Within HISS, a lithium–vacancy defect pair (Li_Ga–V_O) in β-Ga2O3 (on the Ga site with 4 O neighbours at a mean 1.84 Å and the O site with 3 Ga neighbours at a mean 1.91 Å, net spin 1 μB at charge +1 and 0 μB at charge 0) (remark: the host also self-traps holes; such values missed their lab check) is found to have an Eem for hole capture at q = 0 (vertical, if radiative) of 0.21 eV and a vertical valence-band-to-defect transition energy, initial charge +1 of 3.10 eV.
A lanthanum–tungsten defect pair (La_Zr–W_Hf) in ordered Hf0.5Zr0.5O2 [Pc] (polar orthorhombic phase, Hf and Zr in alternate (001) planes, charge 0, spin 1/2, about C1 symmetry, nucleus: Zr with 7 O at 2.03 to 2.26 Å, 3.48 Å from the atom with the most spin) was studied in PBEsol on HSE06 geometries (remark: hardly checked against measurements for such a metal; the isotropic part is numerically unsure by about 3 MHz; the isotropic part lacks core polarization), where its a_iso(⁹¹Zr) equals -10.8 MHz.